First-principles data

[SevenNet-0 (machine-learned potential)] monoclinic SnGe3F8 [No. 5]: transverse speed of sound in a polycrystal = 1.235 km/s, elastic Debye temperature = 156.9 K
[PET-MAD-S 1.6+D3(BJ) (machine-learned potential)] tetragonal cadmium magnesium zinc telluride Cd2MgZnTe4 [No. 82]: transverse speed of sound in a polycrystal = 1.707 km/s, elastic Debye temperature = 178.9 K
[MACE-MPA-0 (machine-learned potential)] cubic intermetallic Au2AlGa3 [No. 224]: transverse speed of sound in a polycrystal = 1.494 km/s, elastic Debye temperature = 186.7 K
[rigid-ion Morse (force field)] Al4MgZnO8 [F-43m]: transverse speed of sound in a polycrystal = 4.502 km/s, elastic Debye temperature = 713.2 K
[PBE] orthorhombic BaCaPb2Ti4O12 [No. 38]: transverse speed of sound in a polycrystal = 2.667 km/s, elastic Debye temperature = 367.1 K
[PBEsol] Ac4O4BrCl3 [I4mm]: transverse speed of sound in a polycrystal = 2.109 km/s, elastic Debye temperature = 253.0 K
[PET-MAD-S 1.6 (machine-learned potential)] monoclinic Al5Sb2As3 [No. 8]: transverse speed of sound in a polycrystal = 2.961 km/s, elastic Debye temperature = 333.1 K
[PBEsol] orthorhombic Al3As2Sb [No. 44]: transverse speed of sound in a polycrystal = 2.998 km/s, elastic Debye temperature = 340.4 K